wurtzite ZnO in P6_3mc, #186, substitutional Cu on the Zn site, charge 0, spin 1/2, about Cs symmetry, nucleus: Zn with 4 O at 1.96 to 1.99 Å, 3.17 Å from the atom with the most spin by HSE (remark: its structure isn't quite that of the measured centre) => CQ(⁶⁷Zn) -3.83 MHz, asymmetry parameter of the electric-field-gradient (EFG) tensor 0.51, net unpaired spin inside the atomic Voronoi polyhedron 0.002 electrons, atomic d spin population ρd (PAW sphere) 0.001 electrons